compound; case; theory; shortest adsorbate-surface Ni-Ni bond length [angstrom]; shortest adsorbate-to-substrate Ni–Si bond distance [angstrom]; shortest adsorbate-to-substrate C–Ni bond distance [angstrom]; shortest adsorbate-to-substrate N–Ni bond distance [angstrom]; r_max(Ni–C), adsorbate-internal bonds [angstrom]; longest C–C bond in the adsorbed species [angstrom]
NiCp(NO) adsorbed on Ni-terminated δ-Ni2Si(100) (axes b < a < c) precovered with 4.8 I per nm²; supercell area of 1.05 nm²; rev-vdW-DF2; 2.36; 2.46; 2.10; 1.78; 2.23; 1.45